{"formula": "Ag4LaSr", "sg": "Immm, #71", "xc": "r²SCAN", "imaginary part of the interband dielectric function at 3 eV": 5.8, "imaginary part of the interband dielectric function at 5 eV": 4.8}
{"formula": "TlHg2PdBr8", "sg": "P-1", "xc": "r2SCAN+rVV10", "calculated electronic band gap [eV]": 0.20}
{"formula": "CNbScSn", "sg": "P63mc, #186", "xc": "r²SCAN", "imaginary part of the interband dielectric function at 3 eV": 16, "imaginary part of the interband dielectric function at 5 eV": 9.9}
{"formula": "Zn23Zr6", "sg": "Fm-3m, #225", "xc": "r²SCAN", "Vzz(Zr) [×10²¹ V/m²]": 3.83, "electric field gradient asymmetry η at the zirconium nucleus": 0.00, "Zr quadrupolar coupling constant CQ (absolute value) [MHz]": 16.3, "highest nuclear quadrupole resonance frequency of zirconium [MHz]": 4.88}
{"formula": "Cs4Au2O", "sg": "C2/m", "xc": "r²SCAN", "mean Bader effective charge QB of Cs [e]": 0.76, "mean Bader effective charge QB of Au [e]": -0.79, "mean Bader effective charge QB of O [e]": -1.45}
{"formula": "Mg3Rh2Cd3", "sg": "P-62m", "xc": "r²SCAN", "lightness in the CIE L*a*b* color space": 83, "redness (a*)": 1, "CIE 1976 b* coordinate": 6, "C*": 6}
{"formula": "MnNd4OSe6", "sg": "P63mc, #186", "xc": "r²SCAN", "average volume of neodymium atoms by Bader partitioning [Å^3]": 19.0, "average volume of manganese atoms by Bader partitioning [Å^3]": 12.8, "average volume of oxygen atoms by Bader partitioning [Å^3]": 13.7, "average volume of selenium atoms by Bader partitioning [Å^3]": 30.2}
{"formula": "Mo6Ta2W", "sg": "C2/m, #12", "xc": "r²SCAN", "volume [Å3/atom]": 16.1}
{"formula": "Sr3La2YTe6", "sg": "C2/m", "xc": "r2SCAN+rVV10", "elastic stiffness C46 [GPa]": -9.3}
{"formula": "GeMoTi2", "sg": "P4/mmm, #123", "xc": "r²SCAN", "Ti–Ge nearest-neighbor distance [Å]": 2.72, "Ti–Mo nearest-neighbor distance [Å]": 2.72}
{"formula": "Ca3Ga2Pt7", "sg": "R-3m, #166", "xc": "r²SCAN", "total DOS at the Fermi energy calculated with SOC [per eV per atom]": 0.35}
{"formula": "TlIrCl6", "sg": "R-3m", "case": "193Ir Mössbauer spectrum", "xc": "r2SCAN+rVV10", "isomer shift at Ir nuclei with respect to a metallic Ir absorber [mm/s]": -1.57}